DFT results

At the PET-MAD-S 1.6 (machine-learned potential) level, Au8In2Sb (C2/m) shows a formation enthalpy of -0.04 eV atom⁻¹.
At the HSE level, Ba6Au3Sb2As (C2/m) (Immm order) shows a V/N of 34.2 A^3/atom.